LAK with a full core hole on r2SCAN geometries run on amorphous InGaZnO4, O atom (neighbours Ga at 1.88 Å (which has 4 O), Zn at 2.04 Å (4 O), In at 2.11 Å (5 O), Zn at 2.37 Å (4 O); 2.05 Å from the defect) at an O vacancy (charge +2; the missing O was bonded to 2 In and 2 Zn; nearest metals Zn at 2.1 Å, In at 2.3 Å, In at 2.4 Å, Zn at 2.6 Å and Ga at 3.2 Å), 1 eV broadening, energy scale calibrated to ZnO's measured peak (remark: such values missed their lab check; a learned potential made the glass) finished: oxygen K-edge photoabsorption onset (defined by σ reaching 0.25 Mb) = 531.86 eV, O K-edge XAS centroid (528–548 eV) = 538.31 eV, energy position of peak 1 of 2 in the O K-edge X-ray absorption near-edge structure = 533.9 eV, O K-edge photoabsorption peak location (no. 2 of 2) = 538.1 eV
r2SCAN with a full core hole run on amorphous mixed oxide of indium, gallium and zinc in the atomic proportions 1:1:4, O atom (neighbours Zn at 1.98 Å (which has 4 O), Zn at 1.98 Å (4 O), Zn at 2.04 Å (5 O), In at 2.27 Å (6 O)), defect-free, melt-quenched sample 4, broadened by 1 eV, energy scale aligned to the experimental peak of ZnO (remark: such values missed their lab check; a learned potential made the glass) finished: oxygen K-edge photoabsorption onset (defined by σ reaching 0.25 Mb) = 531.74 eV, O K-edge XAS centroid (528–548 eV) = 538.45 eV, energy position of peak 1 of 4 in the O K-edge X-ray absorption near-edge structure = 534.2 eV, O K-edge photoabsorption peak location (no. 2 of 4) = 538.1 eV, O K-edge XANES peak position (peak 3 of 4) = 541.2 eV, oxygen K-edge absorption peak energy (4th of 4 peaks) = 543.8 eV
LAK with a full core hole on r2SCAN geometries run on amorphous In-Ga-Zn oxide (In:Ga:Zn = 1:3:6), O atom (neighbours Ga at 1.85 Å (which has 4 O), Zn at 1.90 Å (4 O), Ga at 1.90 Å (4 O)), defect-free, quenched sample 4, 1 eV broadening, energy scale calibrated to ZnO's measured peak (remark: such values missed their lab check; a learned potential made the glass) finished: oxygen K-edge photoabsorption onset (defined by σ reaching 0.25 Mb) = 532.59 eV, O K-edge XAS centroid (528–548 eV) = 538.78 eV, energy position of peak 1 of 3 in the O K-edge X-ray absorption near-edge structure = 534.1 eV, O K-edge photoabsorption peak location (no. 2 of 3) = 536.2 eV, O K-edge XANES peak position (peak 3 of 3) = 538.8 eV
r2SCAN with a full core hole run on amorphous mixed oxide of indium, gallium and zinc in the atomic proportions 2:2:1, O atom (of a hydroxyl; neighbours Ga at 1.92 Å (which has 5 O), Zn at 2.00 Å (4 O); H at 0.995 Å; 1.0 Å from the defect) at interstitial H (charge +1; as a hydroxyl; nearest metals Ga at 2.3 Å, Zn at 2.5 Å, Zn at 2.9 Å, In at 3.0 Å and In at 3.1 Å), broadening of 1 eV, energy axis shifted so the ZnO peak matches experiment (remark: such values missed their lab check; a learned potential made the glass) finished: oxygen K-edge photoabsorption onset (defined by σ reaching 0.25 Mb) = 534.06 eV, O K-edge XAS centroid (528–548 eV) = 539.26 eV, energy position of peak 1 of 2 in the O K-edge X-ray absorption near-edge structure = 535.7 eV, O K-edge photoabsorption peak location (no. 2 of 2) = 539.0 eV
r2SCAN with half a core hole run on amorphous mixed oxide of indium, gallium and zinc in the atomic proportions 1:2:1, O atom (of a hydroxyl; neighbours Ga at 1.92 Å (which has 4 O), Ga at 1.99 Å (5 O); H at 0.981 Å; 0.98 Å from the defect) at interstitial H (charge +1; as a hydroxyl; nearest metals Ga at 2.4 Å, Ga at 2.4 Å, Ga at 2.7 Å, Ga at 2.8 Å and Ga at 3.2 Å), broadening of 1 eV, energy axis shifted so the ZnO peak matches experiment (remark: such values missed their lab check; a learned potential made the glass; includes a lasting rearrangement of the glass) finished: oxygen K-edge photoabsorption onset (defined by σ reaching 0.25 Mb) = 534.32 eV, O K-edge XAS centroid (528–548 eV) = 540.58 eV, energy position of peak 1 of 2 in the O K-edge X-ray absorption near-edge structure = 537.3 eV, O K-edge photoabsorption peak location (no. 2 of 2) = 540.0 eV
LAK with a full core hole on r2SCAN geometries run on amorphous mixed oxide of indium, gallium and zinc in the atomic proportions 3:1:2, O atom (neighbours Zn at 1.98 Å (which has 4 O), In at 2.14 Å (6 O), In at 2.23 Å (6 O), In at 2.24 Å (6 O)), defect-free, melt-quenched sample 2, broadened by 1 eV, energy scale aligned to the experimental peak of ZnO (remark: such values missed their lab check; a learned potential made the glass) finished: oxygen K-edge photoabsorption onset (defined by σ reaching 0.25 Mb) = 531.71 eV, O K-edge XAS centroid (528–548 eV) = 538.34 eV, energy position of peak 1 of 4 in the O K-edge X-ray absorption near-edge structure = 533.3 eV, O K-edge photoabsorption peak location (no. 2 of 4) = 536.7 eV, O K-edge XANES peak position (peak 3 of 4) = 540.2 eV, oxygen K-edge absorption peak energy (4th of 4 peaks) = 545.3 eV
r2SCAN with half a core hole run on amorphous In-Ga-Zn oxide (In:Ga:Zn = 5:1:6), O atom (neighbours Ga at 1.87 Å (which has 4 O), Zn at 2.06 Å (4 O), In at 2.16 Å (6 O), In at 2.26 Å (5 O)), defect-free, quenched sample 2, 1 eV broadening, energy scale calibrated to ZnO's measured peak (remark: such values missed their lab check; a learned potential made the glass) finished: oxygen K-edge photoabsorption onset (defined by σ reaching 0.25 Mb) = 532.01 eV, O K-edge XAS centroid (528–548 eV) = 539.06 eV, energy position of peak 1 of 3 in the O K-edge X-ray absorption near-edge structure = 534.5 eV, O K-edge photoabsorption peak location (no. 2 of 3) = 536.2 eV, O K-edge XANES peak position (peak 3 of 3) = 539.0 eV